First-principles data

transition-state theory on rev-vdW-DF2//r2SCAN+rVV10 (no better than guessing on published processes) predicts that the initial uptake of MoCl5 after the inhibitor aniline (100 Pa; a full layer wherever it stays) on clean Mo(110) vs. β-Si3N4(0001) bearing 6.0 OH/nm² and 6.0 NH/nm² (under 10 Pa of precursor) (remark: this method missed its lab check on sticking probabilities; first steps on ideal surfaces, not a film's selectivity; the limits are for a further step that takes 1 s or no time; the slab has a lower form; this approach missed its lab check on selectivity; uptake on hydroxylated Si3N4 may be too high) has a lower limit of log10 of the uptake rate on Mo(110) over that on hydroxylated Si3N4 (250 °C) of 3.6 and a upper limit of log10 of the uptake rate on Mo(110) over that on hydroxylated Si3N4 (250 °C) of 6.5.